With r²SCAN, we obtain for a neutral molybdenum vacancy (V_Mo) in MoPO5 [No. 85] (28-atom supercell) a largest displacement of a host atom of 0.201 Å.

Calculations on orthorhombic Cu2GeSe3 [No. 44] with r²SCAN+rVV10 yield a calculated energy gap of 0.00 eV. Experiment gives it a band gap of 0.78 eV (direct).

Calculations on wurtzite ZnTe(10-10) surface (d_slab = 3.7 Å) with PBE+D3(BJ) yield an electron affinity (EA) of 2.59 eV. In experiments on ZnTe (cubic, F-43m), the electron affinity is 3.5 eV.

With r²SCAN, we obtain for neutral helium at an interstitial site (He_i) in Ga5N2As3 [No. 8] (30-atom supercell) a largest displacement of a host atom of 0.122 Å.